Calculations on the reaction TiCpCl* → TiCl* + (Cp)* on Si/Ti-terminated Ti5Si3(0001) with RPBE//rev-vdW-DF2 (remark: the program warned about an electronic state; the saddle has no imaginary mode on a rigid slab) yield an E_a from the adsorbed reactant of 0.85 eV.
Calculations on the aqueous cleavage of the Si-Sb bond of Si(OH)3-SbH2 (a cluster model of antimony-doped silicon) by HF (microsolvated by 3 extra waters, 1 mol/L etchant, associative route) with PBE0-D3(BJ)/SMD//B3LYP-D4 (remark: this method missed its lab check) yield a Gibbs free energy of the product complex relative to the separated reactants at 25 °C of -76.3 kJ mol⁻¹.
With DD-PBE0 on HSE06 geometries, we obtain for B on Si's site next to P on Si's site in HfSiO4 in I41/amd (charge +1, spin 1/2, about Cs symmetry, nucleus: Hf with 8 O at 2.09 to 2.36 Å, 2.36 Å from the atom with the most spin) a spin-up minus spin-down electron count in the atom's Voronoi cell of -0.009 electrons.
Calculations on substitutional Co (Nb site) at the 1/2⟨111⟩ dislocation of screw character in niobium in Im-3m (Burgers vector b = 1/2⟨111⟩, ξ = ⟨111⟩, linear defect density of 1 per 8.5 Å) with r²SCAN on PBEsol geometries (remark: this method missed its lab check in other metals; only the best place tried, as it's hardly bound or is repelled) yield a binding energy to the dislocation (positive = attractive) of 0.00 eV.
With harmonic transition-state theory on optB88-vdW//rev-vdW-DF2, we obtain for the reaction Ru(chd)(CO)3* → Ru(cyclo[CH2CHCHCHCHCH])(CO)3* + H* on Ru(10-15) (chd: 1,3-cyclohexadiene) (remark: the same calculation in rev-vdW-DF2 missed its lab check on barriers; an adsorbate's ring lies on the surface, and has nearly left its metal; the barrier may be far too high, as the path may not begin at the reactant's lowest pose; it probably has a faster way to split) a log10 of the reverse reaction rate per site in s⁻¹ at unit coverages and 300 °C of -6.1.
Calculations on a Zn atom (bonded to 5 O; 3.81 Å from the defect) at interstitial H (charge -1; as H on metal; nearest metals Zn at 1.6 Å, Zn at 1.8 Å, In at 2.6 Å, Ga at 3.1 Å and Ga at 3.4 Å) in In-Ga-Zn oxide (amorphous, 2:3:1 metal atomic ratio) with HSE06 on r²SCAN geometries (remark: such values missed their lab check; a learned potential made the glass; usually not the lowest form at this charge; includes a lasting rearrangement of the glass) yield a C_Q(⁶⁷Zn) of -16.6 MHz.
Calculations on the transition state of the gas-phase ligand exchange WH2Cp2 + Al(C2H5)3 → WH(C2H5)Cp2 + AlH(C2H5)2 (singlet pathway) with ωB97X-D3(BJ) yield a breaking tungsten–hydrogen bond distance of 2.52 angstrom, a Mayer bond order of the breaking W–H bond of 0.24, a breaking aluminum–carbon bond distance of 2.08 angstrom, a Mayer bond order of the breaking Al–C bond of 0.74, a r(W–C) for the bond being formed of 2.99 angstrom and a MBO(W···C) for the bond being formed of 0.32.
Calculations on the precursor complex for gas-phase conversion of Al(CH3)3 and HOSiH2OSiH2OH into Al(OSiH2OSiH2OH)(CH3)2 and CH4 (singlet; path: direct proton transfer from the second OH; second reactant: a molecular model of a pair of neighbouring silanols; surface modeled: silica) with ωB97X-D3(BJ) yield a H–C Mayer BO (bond made in the reaction) of 0.07, a H–O separation for the bond created by the reaction of 2.58 angstrom and a H–O Mayer BO (bond made in the reaction) of 0.02.
Calculations on Ga on Al's site next to S on N's site in wurtzite AlN in P63mc (charge 0, spin 1/2, about Cs symmetry, nucleus: Al with 4 N at 1.89 to 1.92 Å, 2.64 Å from the atom with the most spin, mean of 2 alike) with DD-PBE0 on HSE06 geometries (remark: the sign means little, as η is near 1) yield a ²⁷Al quadrupolar coupling constant of -1.99 MHz.
Calculations on a surface Ti atom (bonded to 5 N, and to F of the adsorbate; 0.1 Å below the adsorbate-free surface's top heavy atom; one of 2 alike) beside intact adsorbed SiF2 on bare (100) face of TiN (0.86 nm⁻² coverage) with r²SCAN+rVV10 yield a d_min(Ti–N) of 2.02 angstrom, a d_max(Ti–N) of 2.22 angstrom and a bond length between surface Ti and adsorbate F of 2.19 angstrom.
Calculations on arsenic replacing silicon at the Shockley partial of 90° character in silicon in Fd-3m (Burgers vector 1/6⟨112⟩, line along ⟨110⟩, glide plane (111), core structure: glide set, with the single-period reconstruction, one defect per 15.4 Å of line) with DFT-r2SCAN (remark: this method missed its lab check) yield an E_b to the dislocation (E_b > 0 attractive), E_F − E_VBM = 0.08 eV of 0.15 eV and an E_b to the dislocation (E_b > 0 attractive), E_F − E_VBM = 0.59 eV of 0.39 eV.
With DFT-r2SCAN, we obtain for Rh in solid solution in vanadium nitride in P-6m2 (element-rich limits at μ_i = μ_i(pure element) or where a vacancy formation energy reaches zero, other compounds neglected) (remark: not checked against measurements) an equilibrium activation energy for diffusion by the interstitial mechanism, relative to its most stable site (V-rich limit) of 8.67 eV and an equilibrium activation energy for diffusion by the interstitial mechanism, relative to its most stable site (N-rich limit) of 11.38 eV.
Calculations on the gas-phase oxidative addition of HI to Ir(Me-amd)(CO)2 to give IrH(Me-amd)I(CO)2 (Me-amd: N,N'-dimethylacetamidinate) with ωB97X-D3(BJ) (remark: the path may end in a higher isomer of the product) yield an iodine–hydrogen distance across the broken bond in the product of 4.31 angstrom, a Mayer bond order of the broken I-H bond in the product of 0.12, a r_Ir–I (new bond, product geometry) of 2.73 angstrom, a Mayer bond order (MBO) of the newly formed Ir–I bond in the product of 0.61, a r_Ir–H (new bond, product geometry) of 1.59 angstrom and a Mayer bond order (MBO) of the newly formed Ir–H bond in the product of 0.78.
Calculations on an Al–Al defect pair (Al_Si–Al_Si) in sinoite (disilicon dinitride oxide) (charge 0, spin 1, about C1 symmetry, nucleus: Al with 1 O at 1.68 Å and 3 N at 1.79 to 1.89 Å, part of the defect, 1.86 Å from the atom with the most spin) with DD-PBE0 on HSE06 geometries (remark: the isotropic part lacks core polarization) yield an isotropic ²⁷Al HFCC of -25.7 MHz and a ²⁷Al anisotropic hyperfine constant b (A∥ = a + 2b) of -0.41 MHz.
With DFT-r2SCAN, we obtain for Fe diffusing by the vacancy mechanism in titanium disilicide in Cmcm (Ti-site substitution plus Ti vacancy, a < c < b cell convention) (remark: not checked against measurements) a solute–vacancy binding enthalpy at 0 K (positive when the pair is bound) of 0.08 eV.
With DFT-HSE06, we obtain for an added P atom (bonded to 2 Si at 2.24 to 2.25 Å with an angle of 109°; 0.8 Å into the Si from the interface) at a Si dangling bond (backed by two Si and one O) with P in place of the Si (charge -1; spin moment 1 μB; 0.8 Å into the Si from the interface) in a stack of Al2O3 layer on the (001) surface of silicon (remark: one small model of the interface; includes a wider rearrangement of the stack) a ground-state P partial charge from intrinsic atomic orbitals of -0.13 e.
With DFT-HSE06, we obtain for a S atom occupying an O lattice site in baddeleyite (zirconia) (charge +1, spin 1/2, on the O site with 3 Zr at a mean 2.09 Å, about C1 symmetry, nucleus: Zr with 6 O at 2.06 to 2.27 Å and 1 S at 2.45 Å, 2.45 Å from the atom with the most spin) (remark: this charge is never the stable one; the isotropic part is numerically unsure by about 3 MHz; the isotropic part lacks core polarization) an isotropic hyperfine parameter a for zirconium-91 of -5.69 MHz.
With optB86b-vdW on r²SCAN geometries, we obtain for a Nb atom occupying a Ti lattice site in titanium diboride in P6/mmm (remark: not checked against measurements; may not be converged with the cell's size) a solution energy of Nb relative to bulk Nb and bulk Ti of 0.81 eV.
Calculations on the reaction H2* → 2 H* on Al/Ir-terminated IrAl(110) precovered with 2.9 N(CH3)2 per nm² (1.02 nm² cell) with rev-vdW-DF2 (remark: the saddle is mainly another motion than the bond's breaking) yield a length of the breaking H-H bond at the TS of 0.78 angstrom, a magnitude of the imaginary frequency at the transition state in the rigid-slab approximation of 530 cm^-1, a net Bader charge of the adsorbate at the transition state of -0.02 e and a ZPE(TS) − ZPE(reactant state) of -0.01 eV.
Calculations on Li on Ga's site next to interstitial Be in wurtzite GaN in P63mc (net spin 1 μB at charge +1 and 0 μB at charge 0) with HISS (remark: it has rearranged away from the named sites; the same atoms are lower as another defect; such barriers missed their lab check, and real ones can be far lower) yield a classical electron capture barrier at charge +1 from the configuration coordinate diagram of 2.22 eV, a Marcus activation energy for electron capture by the defect in charge state +1 of 2.22 eV, a classical barrier for hole capture at charge state 0 (configuration-coordinate diagram) of 0.01 eV and a Marcus barrier height for hole trapping at the defect with charge 0 of 0.01 eV.
With DFT-r2SCAN, we obtain for Ge_i in amorphous TiO2 (+4 charge state, Fermi level at the middle of the gap, averaged over supercells using the most stable site in each) (remark: not checked against measurements; a learned potential made the glass) a solution energy referenced to bulk Ge of -3.32 eV and a solution energy relative to a free germanium atom of -7.20 eV.
With DFT-HSE06, we obtain for C on O's site with added H near the interface of amorphous SiO2 on β-Ga2O3(-201) (β-Ga2O3, 3.2 Å from interface 1) (remark: one site in one model; shallow levels aren't counted; the passivant doesn't stay bonded at the defect; includes a wider rearrangement of the stack; its depth differs with its charge) a most stable charge state q with Fermi level at the valence-band maximum of β-Ga2O3 of 7 e and an equilibrium charge state for E_F at E_C of β-Ga2O3 of -1 e.
Calculations on an In atom (bonded to 5 O; 3.04 Å from the defect) at interstitial H (charge -1; as a hydroxyl; nearest metals Ga at 2.4 Å, In at 2.6 Å, Ga at 2.8 Å, In at 3.0 Å and In at 3.1 Å) in amorphous In-Ga oxide (In:Ga = 2:1) with DFT-r2SCAN (remark: such values missed their lab check, which had only other elements; a learned potential made the glass; metals trap two of the electrons, and in HSE06 such forms are almost never as stable as charge +1) yield a ¹¹⁵In nuclear quadrupole coupling constant (C_Q) of 330 MHz and an asymmetry parameter η of the electric field gradient tensor of 0.11.
Calculations on aqueous [Zr(C6H6NO6)(OH)(H2O)3] (dodecahedral, singlet, ligand bound by 1 amine N and 3 carboxyl O; ligand, in any protonation state: nitrilotriacetate) with ωB97M-V/SMD//B3LYP-D4 with no outer waters yield a minimum Wiberg bond order between Zr and a carboxyl O of the ligand of 0.47, a max WBI(Zr–O_carboxyl) of 0.51, a Zr–N(amine) Wiberg bond index of 0.33, a Zr–OH Wiberg bond index of 0.85, a lowest Zr–OH2 Wiberg bond index of 0.28 and a greatest Zr–O_w Wiberg index among the water ligands of 0.34.
With r²SCAN+rVV10 on rev-vdW-DF2 geometries, we obtain for an ordered monolayer of the carboxylic acid C3H6O2 (R-COOH → RCOO* + ½ H2, R = ethyl) on bare Rh(111) (remark: this kind of calculation missed its lab check) a SAM packing density with the lowest energy per adsorbate (4.02 vs 4.6 vs 5.36) of 4.60 molecules/nm².
With DFT-HSE06, we obtain for Ti on Si's site next to interstitial C in 4H-SiC in P63mc (4H polytype, charge -1, spin 1/2, on the quasi-cubic site of Si, about Cs symmetry, nucleus: C with 1 C at 1.38 Å, 1 Si at 1.71 Å and 1 Ti at 1.91 Å, part of the defect and with the most spin) a smallest-magnitude principal value of the ¹³C hyperfine tensor of 0.85 MHz, an intermediate-magnitude principal value of the ¹³C hyperfine tensor of -3.42 MHz, a largest-magnitude principal component of the carbon-13 HFC tensor of 136 MHz and a part of the ¹³C hyperfine constant a_iso due to core-electron spin polarization of -54.3 MHz.
Calculations on an O atom (bonded to 4 In; 3.77 Å from the defect) at an O vacancy holding one H (charge +1; as H on metal; the missing O was bonded to 1 In and 2 Zn; nearest metals Zn at 1.9 Å, In at 1.9 Å, Zn at 2.4 Å, In at 3.4 Å and In at 3.5 Å) in non-crystalline In-Zn oxide of metal composition In:Zn = 2:1 with HSE06 on r²SCAN geometries (remark: such values missed their lab check; a learned potential made the glass) yield an oxygen-17 quadrupolar coupling C_Q of -2.74 MHz.
With r²SCAN ΔSCF, we obtain for an O atom (neighbours Ga at 1.82 Å (which has 4 O), Ga at 1.92 Å (5 O), Ga at 2.02 Å (5 O)) in non-crystalline In-Ga oxide of metal composition In:Ga = 1:5 (defect-free, melt-quenched sample 8) (remark: not checked against measurements; a learned potential made the glass) an O 1s XPS binding energy shift vs. the mean over O atoms in the defect-free film of -0.40 eV.
With HSEsol, we obtain for a Sc atom occupying an Al lattice site in sapphire (alumina) (ground-state configuration in each charge state) (remark: the supercell may bias an open shell's anisotropy; not checked against measurements) a P_min (q = +1, E_F at VBM), lowest principal value of the elastic dipole tensor P_ij (P > 0 for expansion) of 13.0 eV, a P_2 (principal elastic dipole components ordered P_1 ≤ P_2 ≤ P_3, positive = expansive), q = +1, E_F = E_VBM of 14.2 eV and a most positive principal value of the elastic dipole tensor for charge state +1, Fermi level pinned at the VBM (positive for an expansive defect) of 17.8 eV.
Calculations on the etch step (*Cl)(*PCl)InCl2 → the surface without it + InCl3(g) (InCl3 leaving; once the site has reacted with 3 Cl2) on InP (110) surface, no adsorbates (1.47 nm² surface cell) with HSE06-D3(BJ)//r²SCAN+rVV10 (remark: not checked against measurements) yield an energy change of reaction through to fully separated products of 1.82 eV and an energy of the desorbed gaseous product relative to its adsorbed state of 1.82 eV.
With r²SCAN+rVV10, we obtain for polar orthorhombic (Pca21) HfO2 with Mg on 6.25% of the cation sites and compensating vacancies on 3.12% of the O sites (clamped to the polar phase's (111) plane at +2% biaxial strain, in its own lowest orientation, one quasi-random Hf30Mg2O62 cell) an effective coordination number of magnesium of 4.9, a mean bond length of magnesium atoms of 2.060 angstrom, an effective coordination number of hafnium of 6.6, a mean bond length of hafnium atoms of 2.134 angstrom, an effective coordination number of oxygen of 3.4 and a mean bond length of oxygen atoms of 2.132 angstrom.
With DFT-r2SCAN, we obtain for the arsenic vacancy with an added hydrogen atom near the interface of Al2O3 deposited on cation-terminated In0.5Ga0.5As(001) (2.0 Å inside In0.5Ga0.5As from interface 1, the cation-terminated top In0.5Ga0.5As (001) surface capped by Al2O3) (remark: one site in one model; includes a wider rearrangement of the stack; not checked against measurements) a binding energy of H relative to a free H atom (positive if bound), charge state 0 before and after binding of 2.64 eV, an E_bind(H) (relative to the isolated atom, ε_F at the VBM of In0.5Ga0.5As, positive if exothermic) of 2.21 eV, an E_bind(H) (isolated-atom reference, exothermic positive, E_F at midgap of In0.5Ga0.5As) of 2.31 eV and a H binding energy E_b (free-atom reference, positive if bound, E_F at the In0.5Ga0.5As CBM) of 2.40 eV.